Calculated properties

| Formula | Case | Functional | Y–Ge distance for the 3 nearest Ge atoms among the neighbors of Y and of its initial site [Å] | Y–Ge distance (4th nearest Ge among the neighbors of Y and of its original site) [Å] |
|---|---|---|---|---|
| diamond-cubic germanium | substitutional yttrium impurity (YGe), net charge -1, off-centre Y in the optimised geometry | r2SCAN | 2.83 | 2.98 |